Crystal	Symmetry	System	Theory	Remark	Result	measured
Janus SnSSe	P3m1, No. 156	two-dimensional crystal, number of layers: 3	PBE+D3(BJ)	doubtful	VBM depth below vacuum 6.4 eV	-
MgLaGa intermetallic	P31m, No. 157	Li atom occupying a Mg lattice site (LiMg), 1 out of 9	r2SCAN	-	unit-cell parameter a 7.573 Å; c-axis lattice parameter 4.621 Å; average distance from the dopant site to its 12 nearest neighbors 3.273 Å; change in average atomic volume -0.569 %	-
Fe2Pt8CoNi5 intermetallic	I-42m, No. 121	-	LDA	-	magnetization M 0.8 μB per atom	-
titanium carbide (TiC)	P63/mmc, No. 194	(10-10) facet, 9.3 Å thick	PBEsol	-	average nearest-neighbor distance 2.036 Å; slab thickness d between the centres of the outermost atoms 7.140 Å; shortest interatomic contact 2.019 Å	-
ZnGa2S4	-	Cu substituting for Zn in a sheet, 1 in 4	LDA	doubtful: the moment doesn't fit the electron count, so bands are partly filled on this k-mesh	calculated max. energy gap near EF 0.591 eV; calculated E_LUMO − E_HOMO 0.000 eV	-
ordered Sn0.125Ge0.625Si0.25	R3m, No. 160	neutral missing Ge atom (VGe) (site 2 of 5), 32-atom cell, chemical potentials of the pure elements	LDA	doubtful: it includes the strain energy of another functional's geometry	E_f 2.9 eV	-
ordered GaSe0.625S0.375	Cm, No. 8	-	PBE+D3(BJ)	-	unit-cell parameter a 15.88 Å; unit-cell parameter b 3.718 Å; c-axis lattice parameter 12.86 Å; D_calc 4.633 g/cm^3; average nearest-neighbor distance 2.410 Å; β (conventional cell) 97.91 degrees	-
HfPt2S6	C2/m	-	PBE+D3(BJ)	-	atomic volume 19 Å3/atom	-
ZrSnSe4	P-3m1	neutral Se vacancy (site 1 of 4), 36-atom cell	PBE+D3(BJ)	-	mean radial shift ⟨Δr⟩ of the defect's first neighbours (negative if inward) 0.058 Å; maximum atomic displacement in the host lattice 0.567 Å	-
tin monophosphide (SnP)	P-3m1, No. 164	-	PBE	-	unit-cell parameter a 4.169 Å; c-axis lattice parameter 6.958 Å; D_calc 4.747 g/cm^3; average nearest-neighbor distance 2.445 Å; shortest interatomic contact 2.196 Å	a = 4.392, c = 6.04 Å (hexagonal); SnP (hexagonal): density 4.98 g/cm³ (298 K)
ordered SnS0.5Se1.5	P21/m, No. 11	two-dimensional crystal, number of layers: 3	r²SCAN+D3(BJ)	-	calculated Eg 1.1 eV	-
TaCr2	P63/mmc	(10-10) surface, 8.4 Å film	r2SCAN	doubtful: it includes the strain energy of another functional's geometry	E_surf 3.5 J/m2	-